DFT results

[rVV10] Nb4Si3GeS4 (space group I-42m): elastic constant C33 = 141.5 GPa, elastic constant C44 = 78.92 GPa, Poisson's ratio (Hill average) = 0.274
[PBEsol] In₂BP₃ (space group I4̄m2, tetragonal): elastic constant C33 = 154.9 GPa, elastic constant C44 = 48.66 GPa, Poisson's ratio (Hill average) = 0.297, Vickers hardness (empirical estimate) = 6.082 GPa, longitudinal speed of sound in a polycrystal = 5.503 km/s, transverse speed of sound in a polycrystal = 2.959 km/s